Bi2SnHf6 (P-62m, no. 189), P-62m order with 42% unlike pairs by DFT (r2SCAN) -> density of states within about 0.4 eV of the Fermi energy 0.577 states/eV per atom
Cu4MoTi5 (P4/mmm, no. 123) by MACE-MPA-0 (machine-learned potential) -> elastic stiffness c44 57.16 GPa, ν (Hill average) 0.349, polycrystalline longitudinal elastic wave velocity v_l 5.215 km s⁻¹, shear sound speed (polycrystalline) 2.513 km s⁻¹, Debye temperature Θ_D from the average sound velocity 342.2 K
Au7PdCu (P-31m, no. 162) by DFT (LDA) -> density of states within about 0.4 eV of the Fermi energy 0.359 states/eV per atom
CuInSe2 (copper indium diselenide) (C2/m, no. 12) by DFT-PBEsol -> ρ 6.907 g/cm3, nearest-neighbor distance averaged over all atoms 2.543 Å, cell parameter a 13.40 Å, b 7.681 Å, c-axis length 7.651 Å, conventional unit cell angle β 124.8 ° [lab value: CuInSe2 (chalcopyrite, I-42d): density = 5.77 g/cm³]
B2PSb (I-42d, no. 122) by DFT (r2SCAN) -> E_f -0.02 eV per atom
Ni2Co (C2/m, no. 12), -3% uniaxial strain along [010] by MEAM (force field) -> V/N 10.9 A^3/atom
C (carbon) (C2/m, no. 12) by DFT (LDA) -> calculated band gap E_g 3.54 eV [lab value: C (phase not stated): band gap = 5.47 eV (300 K)]
rhombohedral BFO, +2% biaxial strain in the (11-20) plane, other dimensions held by mTASK -> largest local magnetic moment (spin contribution) 4.188 μ_B [lab value: unstrained BiFeO3 (R3c): ordered moment = 3.75 μB (for Fe)]
Fe3Pb4O8I (P4/mmm, no. 123), at 3 GPa by BEEF-vdW -> magnetic moment 0.73 μB/atom
Ni2Ru4Ti2B (I4/mmm, no. 139) by BEEF-vdW -> E_f -0.40 eV per atom
SnHgAgLiS3Te (Cc, no. 9) by DFT (r2SCAN) -> total-energy difference E − E(ordered P1) 67.16 meV/atom
PdNi2Ti (P4/mmm, no. 123) by DFT-PBEsol -> E_f -0.53 eV per atom
Al6Ba4O12Te (I-43m, no. 217) by DFT (r2SCAN) -> bulk elastic modulus 91 GPa
ordered Sn1.5Si1.5N4 (C2, no. 5) by WC -> calculated band gap E_g 1.36 eV
CuRu2Ti3 (P4/mmm, no. 123), +1.6% uniaxial strain along [001] by SG4 -> V/N 14.2 A^3/atom
ZrNa2SO6 (R-3, no. 148) by DFT-PBEsol -> static dielectric constant κ 26.6
TaHfS2Se2 (C2/m, no. 12) by LAK (remark: doubtful: it includes the strain energy of another functional's geometry) -> E_f -1.27 eV per atom
CuV (Pm-3m, no. 221), on the lattice of VRu by HSE12 -> bulk elastic modulus 150 GPa
MnGe4Te5 (I4, no. 79) by PET-OMat-S (machine-learned potential) (remark: not the ground state; without LO-TO splitting) -> highest phonon wavenumber at q = 0 (without LO–TO splitting) 143 cm-1
AlBrI2 (P-1, no. 2) by DFT (LDA) (remark: doubtful: it includes the strain energy of another functional's geometry) -> E_f -1.08 eV per atom
Ga3Al5N4As4 (Cm, no. 8) by TASK -> density of states within about 0.4 eV of the Fermi energy 0.084 states/eV per atom
CoAg7 (I4/mmm) by DFT-PBEsol -> cell parameter a 5.662 Å, c-axis length 7.987 Å, ρ 10.56 g/cm3, nearest-neighbor distance averaged over all atoms 2.827 Å
Au3Co (I4/mmm, no. 139) by MACE-MPA-0 (machine-learned potential) (remark: not the ground state) -> lowest optical phonon frequency at Γ (imaginary shown as negative) 77.55 cm-1
Au2TlPO4 (I-42m, no. 121) by BLYP -> CBM effective mass 0.52 m0